DFT results

Calculations on Zr2TiCo6Sn3 in Immm with BEEF-vdW yield an enthalpy of formation of -0.38 eV/atom. With LDA, we obtain for thallium hexafluoroantimonate in C2/m, No. 12 (remark: doubtful: it includes the strain energy of another functional's geometry) an enthalpy of formation of -2.38 eV/atom. With WC, we obtain for SrNiZnGa in R3m (remark: doubtful: it includes the strain energy of another functional's geometry) an enthalpy of formation of -0.33 eV/atom. With rev-vdW-DF2, we obtain for GaPd₂LaMg in I4̄m2, No. 119 an enthalpy of formation of -0.70 eV/atom. Calculations on TiGaAs in P4/nmm with r2SCAN yield an enthalpy of formation of -0.56 eV/atom. Calculations on ordered Mg₀.₅Zn₀.₅Sc in P4mm, No. 99 with PBEsol yield an enthalpy of formation of -0.13 eV/atom. With MACE-MPA-0 (machine-learned potential), we obtain for GaSbTeO₆ in P312, No. 149 an enthalpy of formation of -1.28 eV/atom. With r2SCAN+SOC, we obtain for BaLu2Ag3 in P4/mmm an enthalpy of formation of -0.26 eV/atom. Calculations on LiAgNaSb in P6₃mc, No. 186 with r2SCAN yield an enthalpy of formation of -0.42 eV/atom. With PET-OMAD-S (machine-learned potential), we obtain for CaAl2S4 in I422 an enthalpy of formation of -1.40 eV/atom. With PBEsol, we obtain for AuCuCa₂O₄ in P4/mmm, No. 123 an enthalpy of formation of -1.61 eV/atom. Calculations on Al₂S₂Te in I4₁md, No. 109 with PBEsol yield an enthalpy of formation of -0.86 eV/atom. Calculations on Ir6Zn3Al2Ga in Immm with r2SCAN yield an enthalpy of formation of -0.58 eV/atom. With WC, we obtain for CaSrBa₂Sb₂ in P4̄m2, No. 115 (remark: doubtful: it includes the strain energy of another functional's geometry) an enthalpy of formation of -0.84 eV/atom. With PBEsol, we obtain for TaZr₄ScSi₄ in P4/m, No. 83 an enthalpy of formation of -0.90 eV/atom. With r2SCAN, we obtain for Ga3P2As in P63mc an enthalpy of formation of -0.48 eV/atom. Calculations on PtIrBa₂O₆ in Fm3̄m, No. 225 with r2SCAN (remark: not the ground state) yield an enthalpy of formation of -1.61 eV/atom. With TM, we obtain for Ni₂CaSiAs in I4mm, No. 107 an enthalpy of formation of -0.70 eV/atom. With LDA, we obtain for MgHg3S3Se in R3m an enthalpy of formation of -0.54 eV/atom. Calculations on In3AsS2Se4 in Cm with MACE-MPA-0+D3(BJ) (machine-learned potential) yield an enthalpy of formation of -0.48 eV/atom. Calculations on AuW in Cmme, No. 67 with r2SCAN+SOC yield an enthalpy of formation of 0.26 eV/atom. With PET-OMat-S (machine-learned potential), we obtain for Nb₄Al in C2/m, No. 12 an enthalpy of formation of -0.09 eV/atom. Calculations on AlGa₃AsSb₂P in Pm, No. 6 with r2SCAN+SOC yield an enthalpy of formation of -0.36 eV/atom. With RPA@r2SCAN, we obtain for rocksalt aluminum phosphide an enthalpy of formation of -0.45 eV/atom. Experiment gives AlP (F-43m) a formation enthalpy of -166.5 kJ/mol (single crystal, 298 K).